DFT results

1T-PtSe₂ (space group #164), shear strain of +3.38% between the [1-100] and [11-20] directions / HSE06+D3(BJ) / computed Eg: 0.00 eV [expt.: PtSe2 (1T, P-3m1): band gap 0.62 eV (film, bilayer, scanning tunneling spectroscopy)]
rhombohedral Cd₂SiGeO₆ (space group #146) / HSE06 / computed Eg: 3.77 eV
hexagonal TaMo₂TiS₈ (space group #187), [1-100] axis strained uniaxially by -0.8% / rev-vdW-DF2 / computed Eg: 0.00 eV
monoclinic V₂CaSrO₇ (space group #5) / r²SCAN / computed Eg: 3.69 eV
tetragonal Pd₆ZrLa (space group #123), [100] axis strained uniaxially by -0.75% / PBEsol / computed Eg: 0.00 eV
triclinic C₁₈H₁₈Br₂N₂O₂ (space group #2), 2 GPa / sX-LDA / computed Eg: 3.81 eV
PdAgSb4 (space group P4/mmm) / vdW-DF2 / computed Eg: 0.00 eV
Pt4AgPdSi2 (space group Cm) / OFR2 / computed Eg: 0.00 eV
tetragonal BiAgNa₂S₄ (space group #82) / HSE06 / computed Eg: 1.34 eV
monoclinic AlGa₄BP₄Sb₂ (space group #8) / r2SCAN+SOC / computed Eg: 1.04 eV
tetragonal AgGdOTe (space group #129) / DD-r2SCANH / computed Eg: 2.43 eV
WC-type TaC / PBEsol+SOC / computed Eg: 0.00 eV
Mn3Sn2 (space group Pnma) / HSE06 / computed Eg: 0.00 eV
post-perovskite Fe₂O₃, biaxially strained by -1.2% in the (010) plane / r²SCAN / computed Eg: 0.00 eV [expt.: Fe2O3 (α): band gap 2.2 eV (n-type)]
monoclinic Pt₂MoSe₅Te (space group #8), [010] axis strained uniaxially by -0.75% / PBEsol+DMFT / computed Eg: 0.00 eV
SrMoWS6 (space group C2) / HSE06 / computed Eg: 1.18 eV
tetragonal NbTaSr₂N₂O₄ (space group #103) / PBEsol / computed Eg: 1.13 eV
monoclinic HgMn₄S₄Te (space group #8), lattice fixed to that of Cd₄HgS₄Te / PBEsol+DMFT / computed Eg: 1.48 eV
monoclinic Sc₆SiC₂I₆ (space group #12) / HSE06+D3(BJ) / computed Eg: 0.76 eV
rhombohedral MoNiH₆ (space group #166) / HSE06 / computed Eg: 0.00 eV
orthorhombic Pd₂B (space group #58) / LDA / computed Eg: 0.00 eV
Rb2InBiCl6 (space group R3), on the lattice of K2InBiCl6 / PBEsol / computed Eg: 1.51 eV
TlLiHgTe2 (space group I-4m2) / HSE06 / computed Eg: 1.32 eV
orthorhombic SnMgO₂ (space group #74) / HSE06+D3(BJ) / computed Eg: 2.40 eV